Simulation summary

Ga₄S₇Sn (Pc)
functional: r2SCAN+D3
ΔH_f: -0.8 eV atom⁻¹

B1 SY
functional: revPBE+D3
ΔH_f: -2.2 eV atom⁻¹

α-As₂BaZn₂
functional: r2SCAN+rVV10
ΔH_f: -0.8 eV atom⁻¹

AlB2-type LuB2 (P6/mmm)
functional: PET-OMATPES (a learned potential that was trained on r2SCAN), at its own relaxed structure and not DFT's
ΔH_f: -0.8 eV atom⁻¹

OTl₂ (R-3m)
functional: r2SCAN+D4
ΔH_f: -0.7 eV atom⁻¹
expt.: formation enthalpy = -43.18 kcal/mol (298 K)

CaMn₂O₄ marokite
functional: B3LYP
ΔH_f: -2.5 eV atom⁻¹

lacunar spinel GaNb₄S₈
functional: r2SCAN
ΔH_f: -1.2 eV atom⁻¹

CdO (Fm-3m)
functional: LAK
ΔH_f: -1.4 eV atom⁻¹
expt.: formation enthalpy = -60.86 kcal/mol (cubic, 298 K)